Calculated properties

At the r2SCAN+rVV10 level, Lu8Hf3Se18 (space group C2, No. 5) shows a V/N of 26.2 Å³/atom.

According to DFT (r2SCAN), SbClF2 (space group Ama2, No. 40) has a ΔEf of -1.98 eV/atom.

According to DFT (r2SCAN), La16Ni8O33 (space group I-4, No. 82) has a D_calc of 7.06 g/cm3, a decomposition energy ΔEd (compound minus competing phases) of 11 meV/atom, a cohesive energy of 6.34 eV/atom and an electronic density of states at the Fermi level N(EF) of 0.01 per eV per atom.

At the PET-OMat corrected by r2SCAN, by classical dynamics level, Sc4Nb4F27 (space group P-1, No. 2) (element: F, temperature: 800, vacancies: 0) (remark: an upper limit) shows a base-10 logarithm of the fluorine tracer diffusion coefficient (or its upper limit) in the pristine crystal at 800 K from molecular dynamics using a DFT-corrected interatomic potential of -6.91 cm²/s and a log F-ion conductivity (or upper bound) of the defect-free crystal at 800 K of -2.00 log₁₀ of S/cm.